When a short-circuited LaNiO3(001)/ZrO2(001)/LaNiO3(001) capacitor with a polar Pca2_1 film and NiO2-terminated electrodes (8-cation-plane film, cubic perovskite LaNiO3 lattice-matched to the film, atomically abrupt single-domain model, cubic fluorite (Fm-3m) reference for P) is calculated with PBEsol with a finer k-mesh on r2SCAN+rVV10 geometries (remark: the same calculation in HSE06 missed its lab check; the electrode is strained by up to 5.7%; an electrode reconstructed; sensitive to spin; carriers spilled into the film in r2SCAN+rVV10, so barriers and fields reflect a pinned band edge, not the interface), the p-type Schottky barrier with polarisation pointing away from the interface is 0.14 eV and the hole Schottky barrier height with polarization pointing toward the interface is 0.12 eV. When a ferroelectric o-phase (Pca21) Hf0.5Zr0.5O2 (001) layer between two grounded Pd (111) contacts (8 cation layers thick, ordered alloy, fcc Pd strained to match the film, abrupt interfaces, single domain, polarization relative to cubic fluorite) is calculated with PBEsol with a finer k-mesh on r2SCAN+rVV10 geometries (remark: the same calculation in HSE06 missed its lab check; the electrode is strained by up to 5.4%), the hole Schottky barrier height with polarization pointing toward the interface is 1.34 eV.